Calculated properties

Within DFT-HSE06, rhombohedral indium fluoride (InF3) (R-3c) (starting from the R-3c structure) is found to have a calculated lowest direct bandgap of 6.450 eV. In the lab, InF3 (R-3c) shows a band gap of 8.2 eV. Within DFT-PBE, orthorhombic BaPbPI (Pmm2) (at 1 GPa) (remark: doubtful: the gap is so narrow that the bands may be crossed or inverted) is found to have a calculated lowest direct bandgap of 0.790 eV.